Computed values

## orthorhombic HfWO5 (Pmn21)
DFT-PBE results
calculated Eg^dir: 1.139 eV

## trigonal Cu3In (P-3m1), at 6 GPa
PW91 results
remark: doubtful
N(E) within ~0.2 eV of EF: 0.292 states/eV per atom

## tetragonal ordered PbZr0.5Ti0.5O3 (I4mm)
DFT-PBE results
elastic stiffness constant C33: 27.06 GPa
elastic stiffness constant C44: 28.17 GPa
Poisson's ratio νH in the Hill approximation: 0.288
longitudinal acoustic velocity (polycrystalline average): 3.227 km/s
polycrystalline transverse sound velocity: 1.761 km/s
Debye temperature from elastic constants: 239.5 K

## rhombohedral ordered Sn0.4Ge0.6 (R-3m), +1.6% biaxial strain in the (0001) plane
PET-OMat-S (machine-learned potential) results
average volume per atom: 30 Å³ per atom

## HfZrO4 (Pc)
DFT-PBEsol results
average volume per atom: 11 Å³ per atom

## Hf2ZrS6, free-standing 2D crystal
DFT-PBEsol results
cell parameter a: 3.611 angstrom
lattice parameter b: 18.75 angstrom
average distance from each atom to its closest neighbor: 2.533 angstrom
vertical distance between the top and bottom atoms: 2.902 angstrom
minimum distance from Hf to its nearest neighbors: 2.530 angstrom
longest Hf bond length in the first coordination shell: 2.536 angstrom

## rock-salt zirconium nitride
DFT (LDA) results
remark: without LO-TO splitting
ω_max(Γ): 513 cm-1

## cubic K2ZnZrO4 (F-43m)
DFT-PBE results
cell parameter a: 8.966 angstrom
crystal density: 2.753 g/cm³
average distance from each atom to its closest neighbor: 2.381 angstrom

## ordered Cd0.75Zn0.25Cl2, free-standing 2D crystal
DFT-r2SCAN results
EA: 3.1 eV

## Pt3TeSSe4 (Cm), at 3 GPa
rev-vdW-DF2 results
calculated E_gap: 0.0 eV

## monoclinic ordered InSe0.5S0.5 (Pm), -2% uniaxial strain along [100]
PBE+D3(BJ) results
average volume per atom: 28 Å³ per atom

## tetragonal WGeV (I4mm)
DFT-PBE results
formation energy: 0.0 eV atom⁻¹

## rhombohedral MoSTe (R3m), -1.6% biaxial strain in the (0001) plane
GW (G0W0 from PBE) results
calculated Eg^dir: 1.684 eV

## rhombohedral B6N5P (R32)
GFN1-xTB (tight binding) results
lowest Γ-point phonon frequency excluding acoustic modes (imaginary reported as negative): -235.3 cm-1

## monoclinic CsFeGe3O8 (C2)
DFT-r2SCAN results
magnetic moment per atom: 0.0 μB/atom

## ordered Sn0.5Ge0.5Te2, free-standing 2D crystal
HSE06+D3(BJ) results
calculated E_gap: 0.0 eV

## tetragonal gallium antimonide (GaSb) (I-4m2), -2.25% uniaxial strain along [110]
DFT-PBEsol results
average volume per atom: 23 Å³ per atom

## orthorhombic V4Co4N (Imm2), -1% uniaxial strain along [010]
DFT-PBEsol results
longest N bond length in the first coordination shell: 1.934 angstrom
mean transverse normal strain: 0.443 %

## tetragonal CoPd3 (P4/mmm)
DFT (LDA) results
N(E) within ~0.2 eV of EF: 1.668 states/eV per atom
mean Fermi speed: 1.987 10⁵ m/s
electron spin polarization in an energy window around EF: -49.97 %
maximum spin magnetic moment on a single atom: 1.966 μ_B
measured: CoPd3 (phase not stated): ordered moment 1.92 μB (for Co, neutron diffraction)

## Pt2Mo-type VNi2, -2% uniaxial strain along [100]
DFT-r2SCAN results
remark: without LO-TO splitting
ω_max(Γ): 285 cm-1

## tetragonal MnFeNi2 (I-4m2), +0.75% uniaxial strain along [100]
DFT-PBEsol results
remark: not the ground state; doubtful: the cells may be in different spin or electronic states, so their differences needn't come from the stated change
lattice parameter c: 7.331 angstrom
crystal density: 8.467 g/cm³
average distance from each atom to its closest neighbor: 2.471 angstrom
minimum distance from Mn to its nearest neighbors: 2.471 angstrom
longest Mn bond length in the first coordination shell: 2.534 angstrom
mean transverse normal strain: 4.078 %

## cubic ordered Mg0.5Zn0.5In2O4 (F-43m)
DFT-PBEsol results
average volume per atom: 13 Å³ per atom

## Zr2TiGeO8 (Cm), +1% biaxial strain in the (100) plane
DFT-r2SCAN results
cell parameter a: 12.43 angstrom
lattice parameter b: 3.890 angstrom
lattice parameter c: 6.923 angstrom
crystal density: 4.470 g/cm³
average distance from each atom to its closest neighbor: 1.893 angstrom
minimum distance from Ti to its nearest neighbors: 1.815 angstrom

## rhombohedral C3GeSi6 (R3m)
GFN1-xTB (tight binding) results
lowest Γ-point phonon frequency excluding acoustic modes (imaginary reported as negative): 75.18 cm-1

## rhombohedral ReIrCu2N6 (R-3), at 16 GPa
DFT-PBEsol results
N(E) within ~0.2 eV of EF: 0.550 states/eV per atom

## Nb3Ga2 (P4/mbm)
PET-OMat-S (machine-learned potential) results
formation energy: -0.4 eV atom⁻¹

## TaW2O8 (Amm2), +0.8% uniaxial strain along [010]
DFT-PBEsol results
longest O bond length in the first coordination shell: 2.105 angstrom
mean transverse normal strain: -0.150 %

## monoclinic HfSi3O8 (C2), -0.8% uniaxial strain along [001]
DFT-PBE results
average volume per atom: 18 Å³ per atom

## trigonal VNbN (P3m1)
MACE-MPA-0 (machine-learned potential) results
average volume per atom: 12 Å³ per atom

## tetragonal Ti3Ta2Rh4Cu (P4mm)
MACE-MPA-0 (machine-learned potential) results
Voigt–Reuss–Hill shear modulus: 59.03 GPa
polycrystalline Young's modulus (Hill): 160.7 GPa
elastic stiffness constant C11: 280.9 GPa
elastic stiffness constant C12: 126.8 GPa
elastic stiffness constant C13: 163.4 GPa
elastic stiffness constant C33: 273.6 GPa

## monoclinic ordered Mg0.5Zn0.5SnO3 (Cm)
MACE-MPA-0+D3(BJ) (machine-learned potential) results
lowest Γ-point phonon frequency excluding acoustic modes (imaginary reported as negative): 93.14 cm-1

## Tl2TaNbO6 (P4/mmm)
MACE-MPA-0+D3(BJ) (machine-learned potential) results
Voigt–Reuss–Hill shear modulus: 88.12 GPa
polycrystalline Young's modulus (Hill): 231.3 GPa
elastic stiffness constant C11: 348.6 GPa
elastic stiffness constant C12: 132.7 GPa
elastic stiffness constant C13: 134.1 GPa
elastic stiffness constant C33: 350.4 GPa